Simulation summary

crystal & space group & case & functional & electronic density of states near the Fermi level (within about 0.2 eV) [states/eV per atom] \\
\hline
CoNiCu4Al4 & Cm & at 4.5 GPa & PBEsol & 0.527 \\